Computed values

Formula; Space group; Case; Theory; on-site IFC of F (isotropic) [eV/Å²]
MgO; Fm-3m; interstitial F, charge -1; DFT-HSE06; 21.3